Simulation summary

LiFe5O4F8 (Cmmm) by r2SCAN+U → K0 131 GPa